Simulation summary

Q: What does r2SCAN+rVV10 give for CsSc(SeO4)2 (P-3)?
A: The bulk modulus B is 22 GPa.

Q: What does hybrid DFT (HSE06) give for Ag<sub>2</sub>CuAsSe<sub>4</sub> (I-42m, tetragonal)?
A: The calculated minimum direct band gap is 0.05 eV and the calculated band gap including spin-orbit coupling is 0.00 eV.

Q: What does DFT (r2SCAN) give for Sr<sub>3</sub>CuRhO<sub>6</sub> (C2/c, monoclinic)?
A: The magnetic moment is 0.0 Bohr magnetons per atom.

Q: What does DFT (r2SCAN) give for rhombohedral sodium niobate (R3c, rhombohedral)?
A: The G-modulus is 53 GPa and the Young modulus is 138 GPa.

Experiment gives TlGaSe2 (I4/mcm) a density of 6.72 g/cm³ (TlSe type, high-pressure form II, directly measured density).
Q: What does r2SCAN+rVV10 give for TlGaSe<sub>2</sub> (thallium gallium diselenide) (I4/mcm, tetragonal)?
A: The volumetric mass density is 6.92 g/cm^3, the E<sub>hull</sub> (compound itself excluded from the hull) is -83 meV per atom and the cohesion energy is 3.36 eV/atom.

Task: estimate the DFT (r2SCAN) result for Cs<sub>2</sub>AgF<sub>6</sub> (I4/mmm, tetragonal).
Answer: calculated electronic band gap 0.4 eV

Task: estimate the r2SCAN+rVV10 result for wurtzite magnesium telluride (P6<sub>3</sub>mc, hexagonal).
Answer: relative energy of the rock-salt structure 36 meV per atom

When Ba2ZnSi2O7 (C2/c) is measured, the density is 4.75 g/cm³ (Eu-doped).
Task: estimate the DFT (r2SCAN) result for Ba2ZnSi2O7 (P-421m).
Answer: volumetric mass density 4.62 g/cm^3, E<sub>hull</sub> (compound itself excluded from the hull) -14 meV per atom and cohesion energy 5.87 eV/atom